Computed values

We ran r²SCAN on CoZn2In in P4_2/mnm and found that its calculated density is 7.46 g/cm³, its energy above the lowest-energy combination of other phases is 98 meV/atom, its atomisation energy per atom is 2.48 eV atom⁻¹ and its N(EF) is 0.17 per eV per atom.
When Be6P3N in P1 is calculated with r²SCAN, the formation enthalpy is -0.46 eV atom⁻¹.
We ran r2SCAN+U on Be4NiO5 in Pmn2_1 and found that its formation enthalpy is -2.62 eV atom⁻¹.
We ran r2SCAN+U on Ti2OsO6 in Pmn2_1 and found that its m_net per magnetic atom (spins free to rotate) is 0.00 μ_B.